Calculated properties

r²SCAN run on NbC (space group P63/mmc) finished: formation energy from the elements = -0.3 eV/atom [experiment: NbC (face-centred cubic, Fm-3m): formation enthalpy = -140.6 kJ/mol]
r²SCAN run on Ba2 Ca5 La1 Ru1 (space group Cmcm, no. 63) finished: volume = 42 A^3/atom
r2SCAN+rVV10 run on ordered Cs1.5Na0.5Br (space group P-3m1, no. 164) finished: largest local moment = 0.18 Bohr magnetons, net magnetization = 0.00 T, abs(P(EF)) = 0.0 %, energy by which FM order is favored over the best competing order = -21 meV per magnetic atom
r2SCAN+rVV10 run on Cs1 F5 Pd1 (space group P-1, no. 2) finished: K0 = 25 GPa
r²SCAN run on Ir2 Li1 Tc1 (space group P-6m2, no. 187) finished: mass per unit volume = 14.66 g/cm3, cohesive energy of the solid = 5.73 eV/atom, electronic density of states at the Fermi level N(EF) = 0.69 per eV per atom
r²SCAN run on Bi2 K2 Mn1 Te5 (space group Cm, no. 8) finished: largest local moment = 4.46 Bohr magnetons, net magnetization = 0.00 T, energy by which FM order is favored over the best competing order = -54.5 meV per magnetic atom
GGA-PBE run on Eu2AlTaO6 (space group C2/m) finished: total magnetic moment per atom = 1.4 μB per atom
r2SCAN+U+rVV10 run on RbTiCl3 (space group C2/c) finished: largest local moment = 1.48 Bohr magnetons, net magnetization = 0.00 T, energy by which FM order is favored over the best competing order = -95 meV per magnetic atom